formula & symmetry & method & result & measured \\
\hline
monoclinic Li$_3$PaS$_4$ & P2/c, monoclinic & r²SCAN & calculated density 4.06 g/cc; decomposition energy (negative if stable) -58 meV per atom; cohesive energy per atom 4.54 eV/atom & - \\
orthorhombic CaRhSn$_2$ & Cmcm, orthorhombic & r²SCAN & calculated density 7.11 g/cc; decomposition energy (negative if stable) -31 meV per atom; cohesive energy per atom 4.21 eV/atom; density of states at the Fermi level 0.35 per eV per atom & - \\
Sr2Bi2S5 & Pnma & r²SCAN & calculated density 5.17 g/cc; decomposition energy (negative if stable) 51 meV per atom; cohesive energy per atom 3.84 eV/atom & - \\
monoclinic Rh$_4$Si$_5$ & P2$_1$/m, monoclinic & r²SCAN & calculated density 7.20 g/cc; decomposition energy (negative if stable) -1 meV per atom; cohesive energy per atom 5.77 eV/atom; density of states at the Fermi level 0.13 per eV per atom & density = 7.26 g/cm³ (monoclinic, X-ray density) \\
cubic YSc$_3$O$_6$ & Ia$\bar{3}$, cubic & r2SCAN+rVV10 & calculated density 4.24 g/cc; decomposition energy (negative if stable) 32 meV per atom; cohesive energy per atom 7.29 eV/atom & - \\
BiVO4 & Pbcn & r²SCAN & calculated density 6.74 g/cc; decomposition energy (negative if stable) 8 meV per atom; cohesive energy per atom 5.16 eV/atom & density = 6.57 g/cm³ (pucherite, calculated from X-ray cell) \\
tetragonal ZnInGaSe$_4$ & I$\bar{4}$, tetragonal & r2SCAN+rVV10 & calculated density 5.32 g/cc; decomposition energy (negative if stable) 2 meV per atom; cohesive energy per atom 3.33 eV/atom & - \\
cubic V$_3$Ga$_2$N & P4$_1$32, cubic & r2SCAN+rVV10 & calculated density 7.27 g/cc; decomposition energy (negative if stable) -4 meV per atom; cohesive energy per atom 5.01 eV/atom; density of states at the Fermi level 0.45 per eV per atom & density = 7.01 g/cm³ (cubic, calculated from lattice parameter) \\